rev-vdW-DF2 predicts that the surface reaction CH₃CH₂OH* → CH₃CHOH* + H* over Rh(111) in the presence of 1.9 adsorbed acac groups per nm² (1.57 nm² cell, acac: acetylacetonate) (remark: not checked against measurements) has a reaction energy for separately adsorbed reactants and products of 0.22 eV.